Mo$_4$Co$_3$Ir (Pmm2), under an applied pressure of 4 GPa by r2SCAN meta-GGA → longest Mo bond length in the first coordination shell 2.737 Å, relative volume change -1.337 %